{"formula": "w-AlN", "case": "Ni atom occupying an Al lattice site (NiAl), charge -2, 1 unpaired electron", "xc": "DFT-HSE06", "nearest-neighbor Ni–N distance [angstrom]": 2.05, "distance from Ni to each of its 2nd to 3rd closest N neighbors [angstrom]": 2.08, "d(Ni–N) for the 4th nearest N atom [angstrom]": 2.09}